First-principles data

substrate-free ZrO2 film with a thickness of 6 cation layers, cut parallel to the (001) plane of the polar Pca21 crystal, polarization along c, 1×2 surface cell, positive and negative polar surfaces bearing 2 OH⁻ and 2 H⁺ respectively, Ba-doped (1 on Zr sites, with 1 O vacancy, per 53 Å² cell), dopants in the surface cation layer on the negative side by one-shot HSE06 on r2SCAN+rVV10 orbitals and geometries (remark: the same calculation in r2SCAN+rVV10 missed its lab check; includes a lasting rearrangement of the host) → Ba segregation energy relative to the film center, negative if favourable -2.363 eV per Ba
a free-standing (001) film of 6 cation layers cut from monoclinic (P21/c) HfO2, 2×1 cell, bare, doped with 1 Ba for Hf and 1 O vacancy per 53 Å² cell, dopants in the second cation layer by r2SCAN+rVV10 (remark: this method missed its lab check) → Ba segregation energy relative to the film center, negative if favourable -1.425 eV per Ba